{"compound": "Mg5ZnIn2", "space_group": "C2/m", "system": "neutral Zn-on-Mg antisite (next to 8 Mg and 4 Zn), 32-atom cell", "method": "GGA-PBEsol", "density of states within about 0.4 eV of the Fermi level [states/eV per atom]": 0.378}
{"compound": "CaGe2O5", "space_group": "P-1", "system": "Na_Ge (site 1 of 3), substituted fraction x = 1/8", "method": "HSE06", "remark": "doubtful: two programs disagree under PBEsol", "largest spin moment on one atom [μB]": 0.793}
{"compound": "HfPo (001)", "space_group": "Fm-3m", "system": "5.9-Å-thick slab", "method": "r²SCAN", "remark": "doubtful", "density of states within about 0.2 eV of the Fermi level [states/eV per atom]": 1.028}
{"compound": "Cd3SeTe2 (010)", "space_group": "Cc", "system": "13.5-Å-thick slab", "method": "SOGGA", "electron affinity [eV]": 4.20}
{"compound": "ScYN2", "space_group": "R3m", "method": "r²SCAN", "lattice constant a [Å]": 3.326, "lattice constant c [Å]": 65.15}
{"compound": "VIrO5", "space_group": "C2/c", "system": "neutral Ir vacancy, 28-atom cell", "method": "GGA-PBEsol", "density of states within about 0.4 eV of the Fermi level [states/eV per atom]": 0.422, "spin polarisation near the Fermi level [%]": -0.55, "net spin moment of the cell [μB]": 0.594, "largest spin moment on one atom [μB]": 0.252}
{"compound": "TiZr3Te8", "space_group": "C2/m", "method": "r2SCAN+D3(BJ)", "density of states within about 0.4 eV of the Fermi level [states/eV per atom]": 0.318}
{"compound": "SnAuCu4", "space_group": "C2", "method": "GGA-PBEsol", "formation energy [eV/atom]": -0.03}
{"compound": "PdIn2", "space_group": "I4/mcm", "method": "MS1", "density of states within about 0.4 eV of the Fermi level [states/eV per atom]": 0.404}
{"compound": "Mn4As6S3", "space_group": "R3m", "system": "Ge_As (site 2 of 4), substituted fraction x = 1/12", "method": "GGA-PBEsol", "density of states within about 0.4 eV of the Fermi level [states/eV per atom]": 0.465}
{"compound": "Ga4CoRu3La2", "space_group": "P-4m2", "method": "r2SCAN+rVV10", "density of states within about 0.4 eV of the Fermi level [states/eV per atom]": 0.649}
{"compound": "NbZr2Hf2N5 (010)", "space_group": "Imm2", "system": "4.5-Å-thick slab", "method": "HSE06", "density of states within about 0.2 eV of the Fermi level [states/eV per atom]": 0.378}